DFT results

formula, system, method, remark, ¹⁷O quadrupolar coupling constant C_Q [MHz], quadrupolar asymmetry parameter ηQ
amorphous InGaZnO4 with a low mass density of 4.75 g cm⁻³, "O atom (bonded to 2 Ga and 1 Zn; 3.79 Å from the defect) at interstitial H (charge -1; as a hydroxyl; nearest metals Zn at 2.5 Å, In at 2.8 Å, Ga at 2.9 Å, In at 2.9 Å and Ga at 3.5 Å)", r²SCAN, "such values missed their lab check; a learned potential made the glass; it may ionize in a larger cell; metals trap two of the electrons, and in HSE06 such forms are almost never as stable as charge +1; includes a lasting rearrangement of the glass", 5.13, 0.23
amorphous In-Ga-Zn oxide (In:Ga:Zn = 3:1:1), "O atom (bonded to 2 In and 2 Zn; 2.82 Å from the defect) at an O vacancy (charge +2; the missing O was bonded to 1 In and 2 Ga; nearest metals Ga at 2.0 Å, In at 2.1 Å, Ga at 2.3 Å, Zn at 2.7 Å and In at 3.4 Å)", r²SCAN, "such values missed their lab check; a learned potential made the glass; the sign means little, as η is near 1", 3.08, 0.97